Calculated properties

Formula & Functional & Theoretical least direct gap [eV] & Theoretical band gap with spin-orbit coupling [eV] \\
\hline
skutterudite IrSb$_3$ & r2SCAN & 0.36 & 0.37 \\